Computed values

Compound, Symmetry, System, Theory, Remark, r2SCAN transition-state energy for N2 dissociation [eV]
La4GeTe3, Cmmm, (201) surface, r²SCAN, "on (201), next to Ge and La, at a higher saddle than the lowest, with the bond at 1.24 Å", 0.691
barium monosilicide, Cmcm, (010) surface, r²SCAN, "on (010), next to Ba and Si, at a higher saddle than the lowest, with the bond at 2.10 Å", 0.765